DFT results

DFT (r2SCAN) gives Ta4Nb2C5 (C2/m) a V/N of 12 Å³/atom. DFT (r2SCAN) predicts that the silver vanadium oxide Ag3VO4 (Pnma) has a r2SCAN electronic dielectric constant of 5.20. DFT (r2SCAN) predicts that Ca2CrMn2P2O2 (I4/mmm) has a B_0 of 76 GPa. DFT (r2SCAN) gives intermetallic Ti4Fe3Pd4Sn4 (P-43m) a ρ_calc of 8.44 g cm⁻³, an E_hull (compound itself excluded from the hull) of 101 meV/atom, an E_coh of 4.55 eV per atom and a N(E_F) of 0.51 per eV per atom. r2SCAN+U predicts that the manganese molybdenum oxide MnMo2O4 (Fd-3m) has an E(trial's own order) − E(lowest order found, collinear or not) of 0.0 meV per magnetic atom, a stabilisation energy of non-collinear magnetic order at fixed crystal structure of 2.7 meV per magnetic atom, a stabilisation energy of non-collinear magnetic order with respect to the lowest-energy collinear order of 0.0 meV per magnetic atom, a stabilisation energy of non-coplanar magnetic order with respect to the lowest-energy planar or collinear order of 0.0 meV per magnetic atom, an E_FM − E_min (minimum over collinear and non-collinear orders) of 138 meV per magnetic atom and a magnetisation with non-collinear order allowed of 0.00 T. hybrid DFT (HSE06) predicts that Ca2PN3 (Cmce) has a calculated energy band gap of 3.9 eV. r2SCAN+rVV10 gives ZnRh2SiS6 (P4_12_12) a ΔE_f of -0.7 eV per atom. DFT (r2SCAN) predicts that the (211) face of lanthanum technetium oxide La2Tc2O7 (Fd-3m) (remark: may be polar) has an E_surf of 1.5 J/m2.